We ran PBEsol on 2 Cu atoms clustered on an α-cristobalite SiO2(101) surface having 4.9 single surface hydroxyls (one OH per Si) per nm² (lowest form found, unreacted with the surface) (remark: the same calculation in r2SCAN+rVV10 missed its lab check; the intact adatom is only metastable) and found that its energy released per atom when isolated adatoms aggregate into the cluster (positive if exothermic) is 1.22 eV and its dissociation energy for loss of one atom as an isolated adatom is 2.45 eV. We ran rev-vdW-DF2 on r2SCAN+rVV10 geometries on the reaction Nb-O + H2 → Nb-H + H-O of one molecule with one Nb-O bond in a-Nb2O5 (lowest found in a search over such bonds) (remark: the same calculation in r2SCAN+rVV10 missed its lab check on reaction energies; a learned potential made the glass; the search is unsure in glasses with a metal; reducing the cations instead may be far more favourable; the attacked bond doesn't fully break) and found that its reaction energy ΔE referenced to the isolated molecule and the bare glass, negative if favorable is -0.24 eV. We ran HSE06 on Te on As's site next to a vacancy of In in CuAu-I ordered InGaAs2 (P-4m2) (an ordered alloy, in its lowest form at each charge) (remark: the spin is unsure; not checked against measurements) and found that its ΔE^f (q = 0, hydrostatic, ΔV/V_0 = -1.5%) is -78 meV, its ΔE^f (q = 0, hydrostatic, ΔV/V_0 = +1.5%) is 58 meV, its E_form(ε_biax = -2%) − E_form(ε_biax = 0), (001) plane, q = 0 is -316 meV, its E_form(ε_biax = +2%) − E_form(ε_biax = 0), (001) plane, q = 0 is 184 meV, its strain-induced shift in formation energy for the lowest-energy defect orientation, uniaxial stress along tetragonal [100], -1% strain, q = 0 is -78 meV and its strain-induced shift in formation energy for the lowest-energy defect orientation, uniaxial stress along tetragonal [100], +1% strain, q = 0 is 43 meV. When the 60 Ga atoms in amorphous ternary oxide containing indium and gallium in a mole ratio of 1 to 5 (defect-free, quenched sample 4) is calculated with r2SCAN with semicore states (remark: such values missed their lab check; a learned potential made the glass), the avg. ⁷¹Ga QCC magnitude (C_Q, all sites) is 20.2 MHz, the mean absolute value of C_Q (eQV_zz/h) for ⁷¹Ga in the 36 GaO4 units is 20.8 MHz and the mean absolute value of C_Q (eQV_zz/h) for ⁷¹Ga in the 23 GaO5 units is 19.8 MHz. We ran rev-vdW-DF2 on Al(CH2CHCH2)(CH3CH(CH2)CH3)2 adsorbed on the Al-terminated (100) surface of NiAl and found that its adsorption zero-point energy difference, adsorbed minus free state is -0.11 eV, its work function shift on adsorption at 1 adsorbate per 1.49 nm² is -0.33 eV and its maximum harmonic vibrational wavenumber of the adsorbate is 2993 1/cm. When one tin atom on an unsupported 1H-WSe2 monolayer with two neighbouring columns of selenium removed is calculated with rev-vdW-DF2 on r2SCAN+rVV10 geometries (remark: the same calculation in r2SCAN+rVV10 missed its lab check), the E_bind at the most favourable binding site, free-atom reference, positive when bound is 3.44 eV, the ΔE_TS for atom permeation, referenced to the gas-phase atom is -1.82 eV, the ΔE at the most stable site, relative to an adatom on the defect-free sheet is -2.47 eV and the transition-state energy for passing through the sheet, relative to an adatom on the pristine sheet is -0.85 eV. We ran r2SCAN+rVV10 on PH3 adsorbed on bare monoclinic WO3(001) (coverage 0.92 per nm², intact) and found that its minimum P-W distance between adsorbate P and surface W is 2.83 Å and its largest P-H bond length change upon adsorption is -0.014 Å. When the reaction O-AlMe2* + H2O → O-AlMe(OH)* + CH4 (co-reactant's ligand exchange; following O-H* + AlMe3 → O-AlMe2* + CH4; the grafted Al is bonded to one O and one OH of the surface) on hydroxylated m-HfO2(-111) with 2.3 terminal and 2.3 bridging OH per nm² (1.31 nm² cell) is calculated with HSE06-D3(BJ)//r2SCAN+rVV10, the lowest unoccupied orbital energy of the slab on the vacuum scale after the step, once any gaseous product has left is -1.65 eV. When a nearest-neighbor Cd_Ga–S_N pair in wurtzite gallium mononitride (charge 0, atom: S with 3 Ga at 2.22 to 2.23 Å and 1 Cd at 2.42 Å, part of the defect) is calculated with r2SCAN ΔSCF (remark: such values missed their lab check, which had only other elements), the S 2p XPS chemical shift vs. S on the N site (q = +1) is -0.74 eV, the S 2p initial-state CLS vs. S_N (q = +1) is -0.75 eV and the core-hole screening contribution to the S 2p binding-energy shift with respect to substitutional S_N with charge +1 is 0.01 eV. We ran r2SCAN on PtAl2 (Fm-3m) (fluorite-type structure, in biaxial tension in (110), equal strains in the plane, free along its normal) and found that its small-strain biaxial modulus is 195 GPa. We ran r2SCAN on a free-standing 0.69 nm thick (100) film of NbAs (I41md) (4 atomic layers, with 2.4 Cl atoms/nm² adsorbed in an ordered layer on the top face, 300 K, current along [010], by projection on atomic spheres) (remark: a slightly lower magnetic state may exist) and found that its fraction of the ballistic conductance carried by the adsorbed Cl atoms is 0.6 %, its relative contribution of atomic layer 1 from the top (niobium and arsenic) to the ballistic conductance is 22.5 %, its relative contribution of atomic layer 2 from the top (niobium and arsenic) to the ballistic conductance is 21.3 %, its relative contribution of atomic layer 3 from the top (niobium and arsenic) to the ballistic conductance is 24.2 % and its relative contribution of atomic layer 4 from the top (niobium and arsenic) to the ballistic conductance is 31.5 %. When the loss of one H atom from adsorbed HCOOH to the Ru(0001) surface, leaving COOH* and H*, at an oxygen precoverage of 5.9 atoms per nm² (1.02 nm² cell) is calculated with optB88-vdW//rev-vdW-DF2 (remark: the same calculation in rev-vdW-DF2 missed its lab check on clean surfaces' barriers; the barrier may be too high, as the path starts above the reactants' lowest state; any barrier to entering the layer is left out), the transition-state energy relative to the gas-phase reactant is -0.06 eV. We ran rev-vdW-DF2//r2SCAN+rVV10 on the removal of one surface atom as Si(g) on initially adsorbate-free p(2×2) buckled-dimer Si0.5Ge0.5(100), bearing 1.6 adsorbed O atoms per nm² (1.23 nm² cell) (remark: not checked against measurements; a rebuilt layer, which a real surface needn't reach; an upper bound; one random arrangement of the alloy) and found that its ΔE_removal at the most favorable site found, with any ligands drawn from the surface is 5.91 eV. We ran HSE06 on a nearest-neighbor Mg_Ti–H_i pair in anatase (titanium(IV) oxide) (charge 0, spin 1/2, about Cs symmetry, nucleus: Ti with 6 O at 1.84 to 2.06 Å, 2.06 Å from the atom with the most spin, the lower in isotropic coupling's size of 2 such) (remark: this charge is never the stable one) and found that its p-orbital spin population in the atom's PAW sphere is -0.003 electrons and its N_d↑ − N_d↓ in the atom's PAW sphere is -0.022 electrons. We ran r2SCAN+rVV10 on WCl5 adsorbed on Ge(100)-(2×1), with one H on each dimer atom (coverage 0.78 per nm², intact) and found that its net atoms-in-molecules (Bader) charge on the adsorbate is -0.24 e, its VL shift upon adsorption is 0.66 eV and its absolute value of the Hirshfeld magnetic moment on the adsorbate is 0.99 μ_B. We ran LAK on r2SCAN geometries on an O atom (bonded to 3 In at 2.03 to 2.11 Å) in amorphous ternary oxide containing indium and gallium in a mole ratio of 2 to 1 (defect-free, quenched sample 4) (remark: such values missed their lab check; a learned potential made the glass) and found that its ¹⁷O quadrupole coupling C_Q (eQV_zz/h) is 4.07 MHz. When gaseous MgI(OH) (name: hydroxoiodomagnesium) is calculated with G0W0@ωB97X-D3(BJ)//ωB97X-D3(BJ), the ionisation energy of occupied level 1, counted from the highest, degenerate levels grouped is 9.9 eV. When the Ga_Ge defect in rutile germanium(IV) oxide (charge 0, spin 1/2, about Cs symmetry, nucleus: Ge with 6 O at 1.83 to 2.00 Å, 2.0 Å from the atom with the most spin) is calculated with HSE06 (remark: the isotropic part lacks core polarization), the isotropic ⁷³Ge hyperfine constant is 5.91 MHz and the ⁷³Ge axial hyperfine parameter b (defined by A∥ = a + 2b) is 0.18 MHz. We ran transition-state theory on RPBE with r2SCAN+rVV10's prefactor on a single C adatom on Ag(110) (remark: the same calculation in r2SCAN+rVV10 missed its lab check on barriers; the adatom is metastable, as it's lower once it enters or rearranges the surface) and found that its k_hop per path along the easiest direction (T = 25 °C) is 4.4e+09 s⁻¹, its k_hop per path along the easiest direction (T = 100 °C) is 1.9e+10 s⁻¹, its k_hop per path along the easiest direction (T = 250 °C) is 9.7e+10 s⁻¹ and its k_hop per path along the easiest direction (T = 400 °C) is 2.4e+11 s⁻¹. When an orthorhombic (Pca2_1) Hf0.5Zr0.5O2(001) ferroelectric capacitor with Ti-terminated TiN(111) electrodes at zero bias (8 cation planes thick, ordered alloy, rock-salt TiN strained to fit the film, single domain, polarization counted from cubic fluorite, with Ga in place of all the outermost cations and 1/2 O removed for each outermost cation at its top interface, polarized away from the top interface) is calculated with LDA on r2SCAN+rVV10 geometries (remark: not checked against measurements; an interface reacted; the film became distorted at an interface), the out-of-plane internal field E_int in the film (positive if parallel to the polarization) is -9.6 MV/cm. We ran r2SCAN on a vacancy of Al next to a vacancy of N in wurtzite AlN (P63mc) (net spin 1 μB at charge +3 and 0 μB at charge +2, in a metastable form at charge +2) (remark: the spin is unsure; may be a broken-symmetry spin state; one charge would lose its carrier to a band) and found that its generalised configuration coordinate offset ΔQ between the +3 and +2 charge states is 1.07 amu^½ Å and its largest single-atom relaxation between charge states +3 and +2 is 0.14 Å. When Ga on Si's site next to a vacancy of Si in 4H-SiC (P63mc) (on the hexagonal site of Si and the quasi-cubic site of Si, net spin 3 μB at charge -2 and 2 μB at charge -3) is calculated with DD-r2SCAN + one-dimensional multiphonon theory with HSE06 coupling (remark: the spin is unsure; the pair isn't bound at some charges; from an extrapolated curve; such values missed their lab check badly, and real capture can be far faster), the σ_n(T = 300 K) for direct multiphonon capture of an electron at a defect of charge -2 is 2.1e-21 cm². We ran ωB97M-V/SMD//B3LYP-D4 on the aqueous cleavage of the Si-O bond of Si(OH)3-OC(O)CH3 (a cluster model of deposited SiO2) by water (helped by H3PO4) (3 further explicit waters, etchant at 1 mol/L, associative path) (remark: this method missed its lab check; in ωB97M-V/SMD it lies below a neighboring minimum, so is no barrier from that side) and found that its ΔG‡(TS2, H transfer) measured from the separated reactants at 25 °C is 38.5 kJ/mol. We ran LAK on r2SCAN geometries on an O atom (bonded to 1 Ga and 2 Zn; 3.31 Å from the defect) at an O vacancy (charge +2; the missing O was bonded to 2 Ga and 1 Zn; nearest metals Zn at 2.6 Å, Ga at 2.9 Å, Ga at 3.0 Å, Zn at 3.1 Å and Zn at 3.2 Å) in In-Ga-Zn oxide (amorphous, 1:1:2 metal atomic ratio) (remark: such values missed their lab check; a learned potential made the glass; includes a lasting rearrangement of the glass) and found that its ¹⁷O quadrupole coupling C_Q (eQV_zz/h) is 3.90 MHz.